Simulation summary

crystal; case; theory; longest distance from Zn to its first shell of neighbours [Å]; strain normal to the (010) plane [%]
wurtzite-stannite Cu2ZnSiSe4; ε_biax = +2% in the (010) plane; HSE06; 2.546; -1.561